Formula  Symmetry  System  Method  Remark  Defect formation enthalpy ΔHf [eV]
monoclinic F6InTiTl  No. 8  neutral F vacancy (V_F) (site 1 of 4), 36 atoms per supercell, pure elements as reference  DFT-PBEsol  -  4.8
Tl4ZrTe4  C2/m  neutral Te vacancy (next to 4 Tl and 2 Zr), 27-atom cell, from the pure elements  OFR2  doubtful: it includes the strain energy of another functional's geometry  2.2
LaAuOS  Cmme  neutral Au interstitial, 32-atom cell, from the pure elements  MACE-MPA-0 (machine-learned potential)  -  2.6
monoclinic CGe2Si9  No. 8  neutral Ge self-interstitial (Ge_i), 36 atoms per supercell, pure elements as reference  PET-OMAD-S (machine-learned potential)  -  3.5
hexagonal C3Mo2W  No. 189  neutral B in an interstitial position (B_i), 36 atoms per supercell, pure elements as reference  PET-OMAD-S (machine-learned potential)  -  1.1
trigonal CsF6HgRb  No. 156  neutral Li in an interstitial position (Li_i), 27 atoms per supercell, pure elements as reference  r²SCAN+D4  -  -5.5
rhombohedral O3SbTl  No. 148  neutral Sb self-interstitial (Sb_i), 30 atoms per supercell, pure elements as reference  TM  doubtful: it includes the strain energy of another functional's geometry  2.4
monoclinic Pt7Ru5  No. 8  neutral Pt vacancy (V_Pt) (site 4 of 7), 36-atom host supercell, Pt-rich regime  PET-OMAD-S (machine-learned potential)  -  1.8
monoclinic Ba3LaS4  No. 13  neutral Ba vacancy (V_Ba) (site 3 of 3), 32 atoms per supercell, pure elements as reference  DFT-PBEsol  -  3.0
orthorhombic KNaPdS2  No. 36  neutral K self-interstitial (K_i), 50 atoms per supercell, pure elements as reference  DFT (r2SCAN)  -  0.7
rhombohedral Al4CoIrNi2  No. 166  neutral Ni-on-Ir antisite (Ni_Ir), 32 atoms per supercell, pure elements as reference  DFT (r2SCAN)  -  0.7
orthorhombic AsAuCs2  No. 63  neutral Au vacancy (V_Au), 32 atoms per supercell, pure elements as reference  hybrid DFT (HSE06)  doubtful: it includes the strain energy of another functional's geometry  1.9
cubic RhSbZn  No. 216  neutral Rh vacancy (V_Rh), 24 atoms per supercell, pure elements as reference  SevenNet-0 (machine-learned potential)  -  1.2
orthorhombic ordered Mg0.4Cd0.6Se0.4Te0.6  No. 44  neutral Te vacancy (V_Te) (next to 2 Cd and 2 Mg), 30 atoms per supercell, pure elements as reference  hybrid DFT (HSE06)  doubtful: it includes the strain energy of another functional's geometry  3.1
tetragonal CFeHfRu2  No. 123  neutral Fe vacancy (V_Fe), 30 atoms per supercell, pure elements as reference  vdW-DF-cx  doubtful: it includes the strain energy of another functional's geometry  2.2
monoclinic O5PVZn  No. 15  neutral P-on-vanadium antisite (P_V), 32 atoms per supercell, pure elements as reference  hybrid DFT (HSE06)  doubtful: the cell's symmetry or starting geometry may have kept it from a lower structure  6.9
CsNa2H2F  Immm  neutral Na vacancy, 30-atom cell, from the pure elements  r²SCAN+D4  -  3.2
cubic AuCu4Zr  No. 216  neutral Au vacancy (V_Au), 24 atoms per supercell, pure elements as reference  r²SCAN+SOC  -  2.8
rhombohedral P3SZr4  No. 166  neutral P vacancy (V_P) (site 2 of 2), 32 atoms per supercell, pure elements as reference  DFT (r2SCAN)  -  3.4
monoclinic ordered Cd0.125Zn0.875S0.875Se0.125  No. 6  neutral S vacancy (V_S) (site 1 of 7), 32 atoms per supercell, pure elements as reference  DFT (r2SCAN)  -  4.2
monoclinic ordered Cd0.8Hg0.2S0.6Te0.4  No. 8  neutral Hg-on-Te antisite (Hg_Te) (next to 2 Cd and 2 Hg), 30 atoms per supercell, pure elements as reference  hybrid DFT (HSE06)  -  2.1
monoclinic Al4As6GaIn  No. 8  neutral As vacancy (V_As) (site 1 of 6), 36 atoms per supercell, pure elements as reference  DFT (LDA)  doubtful: it includes the strain energy of another functional's geometry  3.9
orthorhombic MoTa5W6  No. 71  neutral Ta-on-W antisite (Ta_W) (next to 1 Mo and 7 Ta), 24 atoms per supercell, pure elements as reference  optPBE-vdW  doubtful: it includes the strain energy of another functional's geometry  0.3
trigonal PtSTe3Ti  No. 156  neutral Te vacancy (V_Te) (site 2 of 3), 24 atoms per supercell, pure elements as reference  r²SCAN+D3(BJ)  -  1.5
triclinic AlAs3In4N2  No. 1  neutral O in an interstitial position (O_i), 30 atoms per supercell, pure elements as reference  DFT-PBEsol  -  -1.7
Cr3Se8  R-3  neutral Se vacancy (4-fold site), 33-atom cell, Se-rich  DFT-PBEsol  -  2.4
monoclinic HfS6SnTi  No. 8  neutral S vacancy (V_S) (next to 1 Sn and 2 Ti), 27 atoms per supercell, pure elements as reference  rVV10  -  1.4
hexagonal Bi3Ca5O12  No. 189  neutral Bi vacancy (V_Bi), 40 atoms per supercell, pure elements as reference  DFT (r2SCAN)  doubtful: the cell, or its vacuum, may be too small for this result  6.9
CaCu11Si  P-1  neutral Cu vacancy (next to 1 Ca, 12 Cu and 1 Si), 26-atom cell, from the pure elements  optPBE-vdW  doubtful: it includes the strain energy of another functional's geometry  0.7
rhombohedral NiPt2Si4  No. 166  neutral Pt-on-Si antisite (Pt_Si) (9-fold site), 28 atoms per supercell, pure elements as reference  r²SCAN+SOC  -  0.4
GaAlBP3  P3m1  neutral P vacancy (site 1 of 6), 48-atom cell, from the pure elements  SevenNet-l3i5+D3(BJ) (machine-learned potential)  -  2.9
Ba4AgZn3  Pmm2  neutral Ba vacancy (next to 7 Zn), 32-atom cell, from the pure elements  r²SCAN+SOC  doubtful: it includes the strain energy of another functional's geometry  1.5